Calculated properties

Calculations on CuGaO2 (I-42d, no. 122) with PET-OMat-S (machine-learned potential) yield a lowest optical-branch frequency at the BZ center (negative for an imaginary mode) of -57.52 1/cm.